DFT results

r²SCAN+rVV10 gives an O vacancy in the interfacial region between an amorphous Al2O3 film and the SnO(001) substrate (depth 7.6 Å in SnO from interface 2, 4 Sn nearest neighbours) (remark: one site in one model; shallow levels aren't counted) a stable charge across the gap of SnO of 0.00 e.